Formula & Space group & System & Functional & Result & experiment \\
\hline
Cu$_{2}$NiAsS$_{4}$ & I-42m & Cd$_{\mathrm{Ni}}$, 1 in 4 & r²SCAN & energy of substitution -0.54 eV & - \\
tetragonal tungstia & P4/nmm & - & r²SCAN & a-axis length 5.327 angstrom & a = 5.25, c = 3.915 Å (tetragonal, above 700 °C) \\